[r²SCAN] LaAu6 intermetallic (C2/c), (001) surface plane, 8.9 Å slab: work function Φ = 4.78 eV
[EAM (force field)] TiMo2 intermetallic (I4/mmm), (110) surface plane, 4.4 Å slab: surface energy σ = 1.85 J/m2
[r²SCAN] nickel germanide Ni3Ge (Pmmn), (001) surface plane, 8.6 Å slab: work function Φ = 4.96 eV
[optB88-vdW] Pt4Cu3AgBi8 intermetallic (P-3m1): calculated energy gap = 0.00 eV
[r²SCAN] C15 ScAl2 (Fd-3m), Cd substituting for Al, 1 in 16: DOS within ~0.4 eV of EF = 0.544 states/eV per atom
[r2SCANh] La2Ti2SiO9 (C2/m), V substituting for Ti (site 1 of 2), 1 in 4 (remark: doubtful): calculated width of the largest electronic gap close to EF = 1.547 eV, net spin magnetic moment per cell = 1 Bohr magnetons
[HSE] calcium manganese fluoride CaMnF6 (C2/m), (010) surface plane, 8.6 Å slab: surface energy σ = 0.60 J/m2
[MACE-MPA-0 (machine-learned potential)] zinc lead selenide ZnPb3Se4 (Pm-3m): polycrystalline shear modulus in the Voigt-Reuss-Hill approximation = 21.58 GPa, isotropic Young's modulus in the Voigt–Reuss–Hill (VRH) scheme = 56.08 GPa, maximum zone-centre phonon frequency ω_max of the modelled cell = 107.8 1/cm, Poisson's ratio νH in the Hill approximation = 0.299, longitudinal wave speed cL in a polycrystal = 3.169 km s⁻¹, polycrystalline transverse sound velocity = 1.695 km s⁻¹
[HISS] ordered Mg0.5Hg0.5I, (11-20)-oriented slab, ~8 Å thick, indexed on the ordered crystal's axes: conduction band minimum below the vacuum level = 2.92 eV
[r²SCAN] Mg2PtPd3 intermetallic (Cmmm), (010) surface plane, 12.1 Å slab (remark: doubtful): DOS within ~0.2 eV of EF = 0.504 states/eV per atom
[PET-OMat-S (machine-learned potential)] MnPt14Pd intermetallic (P4/mmm), neutral V_Pt defect (site 3 of 5), 32-atom supercell, elemental reference states: defect formation enthalpy ΔHf = 1.09 eV
[PET-OMat-S (machine-learned potential)] AsSe3Y4 (I4/mmm), P_Se defect (site 1 of 2), substituted fraction x = 1/12: substitutional energy = -0.16 eV